InGaZnO4 (P2/m), Sn on In's site next to a vacancy of Zn, Ga and Zn ordered in rows, charge -1, on the In site with 6 O at 2.17 to 2.23 Å, atom: O with 1 Sn at 2.02 Å and 2 In at 2.12 to 2.13 Å, 2.0 Å from the defect | r²SCAN ΔSCF (remark: such values missed their lab check) | core-level O 1s binding-energy shift (relative to the same site in the perfect crystal): -0.58 eV | core-level O 1s binding-energy shift (relative to the mean over O's sites in the perfect crystal): -0.81 eV | initial-state part of the O 1s shift (relative to the same site in the perfect crystal): -0.58 eV | final-state (screening) part of the O 1s shift (relative to the same site in the perfect crystal): 0.00 eV